Computed values

We ran r2SCAN on Sn4WO11 (#14) and found that its crystallographic density D_x is 7.23 g/cm³, its energy above the convex hull of competing phases is 27 meV per atom and its cohesive energy is 5.22 eV/atom.